First-principles data

compound; case; functional; remark; result
Ca/Ti co-substituted wurtzite AlN with cation-site fractions of 16.7% Ca and 16.7% Ti; single-domain (0001) epitaxial film, +3% biaxial strain, alloy modeled by one Al₃₂Ca₈Ti₈N₄₈ SQS; r2SCAN+rVV10; this method missed its lab check; piezoelectric constant d33,f of a clamped film (along its normal) 11.88 pm/V
pristine Co(0001); "reaction Ru(EtCp)2 → C14H17Ru* + H* (by C-H scission; Ru(EtCp)2 = bis(ethylcyclopentadienyl)ruthenium) at a full inhibitor layer of aniline (bound by aniline → C6H6N* + ½ H2; 2.0 per nm²), 1.47 nm² surface unit cell"; rev-vdW-DF2//r2SCAN+rVV10; "not checked against measurements; the inhibitors move aside, over an unknown barrier"; "transition-state energy (relative to the separated reactants) 0.13 eV; activation barrier (from the adsorbed state) 1.13 eV; shift of the transition-state energy by the inhibitor (inhibited less uninhibited surface, each at its best site) 0.51 eV; reaction energy (from the separated reactants to the adsorbed products) -0.69 eV"
O vacancy near the interface of m-HfO₂(001) on a-SiO₂; 2.5 Å into monoclinic HfO₂ from interface 1, site bonded to 4 Hf; HISS; "one site in one model; the same calculation in HSE06 missed its lab check"; "effective correlation energy U (charge +1) -0.11 eV; effective correlation energy U (charge 0) 1.75 eV; effective correlation energy U (charge -1) 0.46 eV"
wurtzite Al0.75Sc0.25N with Ti on 12.5% of the cation sites and compensating vacancies on 4.17% of the cation sites; stress-free, one quasi-random Al28Sc12Ti6N48 cell, single domain; r2SCAN; "not checked against measurements; functionals disagree widely"; piezoelectric constant e33 3.71 C/m²